{"compound": "Ti2Mo4ZnSnC4", "space_group": "P-6m2, #187", "method": "r2SCAN", "net moment [μB/atom]": 0.00}
{"compound": "Sc3AlO6", "space_group": "R3", "method": "HSE06", "net moment [μB/atom]": 0.00}
{"compound": "CuIn31P31I", "space_group": "R3m, #160", "method": "r²SCAN+rVV10", "net moment [μB/atom]": 0.00}
{"compound": "AcSCl", "space_group": "Pbca, #61", "method": "r²SCAN+rVV10", "net moment [μB/atom]": 0.00}